cubic CdLi6Cl8 (#225) by MACE-MPA-0 (machine-learned potential) => average volume per atom 19 Å³/atom